DFT results

compound  case  method  remark  E$_{des}$ of the gaseous product [eV]
α-cristobalite SiO2(101) with 4.9 NH2 per nm²  etch step (*O)3SiF + HF(g) + HF(g) → (*O)2SiF2 + *OH + HF(g) (HF breaking the Si-O back bond, with a second HF as the proton's relay), 1.63 nm² cell  HSE06-D3(BJ)//r²SCAN+rVV10  not checked against measurements; a better way to the gas may need less; the surface is metastable, as it has a lower form  0.56
a-Si$_3$N$_4$ surface model with 4.3 NH$_2$ sites and 4.3 NH sites per nm²  etch step (*N)2Si(OH)2 + H2O(g) + H2O(g) → (*N)Si(OH)3 + *NH + H2O(g) (H2O breaking the Si-N back bond, with a second H2O as the proton's relay; once the site has reacted with 1 H2O), attack on the 1.74 Å bond of the Si with pre-reaction bonds to O (1.65, 1.66 Å) and N (1.74, 1.74 Å), in a cell of 1.16 nm²  rev-vdW-DF2//r²SCAN+rVV10  not checked against measurements; a better way to the gas may need less; its edge-sharing tetrahedra may be unusually reactive; one patch of a glass that a learned potential made; one site of one small amorphous model; the surface is metastable, as it has a lower form  0.35